Computed values

MgZn2P2 (P-3m1) was studied in HSE, where its assured complexity factor of the electrons in HSE06 equals 6.6, its assured density-of-states mass of the electrons in HSE06 equals 0.81 mₑ, its least vertical distance from the electrons' band to the next, near its edge, in HSE06, up to 5 eV equals 1.01 eV and its mean mass of the heavier carrier in HSE06 equals 0.81 mₑ.